DFT results

At the SevenNet-l3i5+D3(BJ) (machine-learned potential) level, the (001) face of calcium cadmium oxide (Ca2CdO3) in #71 (thickness t = 5.0 Å) shows a surface energy per unit area of 1.8 J/m².
At the r2SCAN level, the (001) face of zirconium cobalt phosphide (ZrCo4P2) in #136 (thickness t = 8.7 Å) (remark: doubtful) shows a surface energy per unit area of 2.3 J/m².
According to PBEsol, the (101) surface of NaAlH4 in I41/a (4.5 Å film) has a surface energy per unit area of 0.2 J/m².
At the PBEsol level, the (001) surface of PtPd8Sn2 in Immm (17.8 Å film) shows a surface energy per unit area of 1.6 J/m².
According to HISS, the (100) face of Hf-Ti-Ga compound HfTi2Ga2 in #127 (thickness t = 14.4 Å) (remark: doubtful: it includes the strain energy of another functional's geometry) has a surface energy per unit area of 2.3 J/m².
At the PET-OMat-S (machine-learned potential) level, the (100) face of Y-Ni-Al compound YNi2Al2 in #139 (thickness t = 3.9 Å) shows a surface energy per unit area of 1.5 J/m².
According to r2SCAN, the (110) face of Sr-Zr-Pt compound SrZrPt2 in #123 (thickness t = 9.6 Å) has a surface energy per unit area of 0.9 J/m².
At the HSE06 level, the (110) surface of V3SiC in Cmcm (5.8 Å film) (remark: doubtful: it includes the strain energy of another functional's geometry) shows a surface energy per unit area of 3.1 J/m².
According to HSE06, the (101) face of Hf-Ta-Ag compound HfTaAg in #129 (thickness t = 12.8 Å) (remark: doubtful: it includes the strain energy of another functional's geometry) has a surface energy per unit area of 2.0 J/m².
At the r2SCAN level, the (001) face of cesium manganese tin telluride (Cs2MnSnTe4) in #70 (thickness t = 19.0 Å) (remark: doubtful: it includes the strain energy of another functional's geometry) shows a surface energy per unit area of 0.1 J/m².
At the PBEsol level, the (100) face of hafnium silver germanide (HfAgGe2) in #129 (thickness t = 5.8 Å) shows a surface energy per unit area of 1.7 J/m².
According to PBEsol, the (10-10) face of scandium cobalt silicide (Sc2Co3Si) in #194 (thickness t = 12.9 Å) has a surface energy per unit area of 2.4 J/m².
At the PBEsol level, In4PAs2Sb(100) in #121 (thickness t = 12.3 Å) shows a surface energy per unit area of 0.8 J/m².
At the HISS+SOC level, TlCdAsBr6(11-20) in #149 (thickness t = 13.9 Å) (remark: doubtful: it includes the strain energy of another functional's geometry) shows a surface energy per unit area of 0.0 J/m².
At the WC level, the (110) face of Fe-Pt-Zn compound FePt2Zn in #123 (thickness t = 7.8 Å) (remark: doubtful: it includes the strain energy of another functional's geometry) shows a surface energy per unit area of 2.3 J/m².
At the PBEsol level, tetragonal Heusler MnRh2Sb(100) (thickness t = 8.2 Å) shows a surface energy per unit area of 1.7 J/m².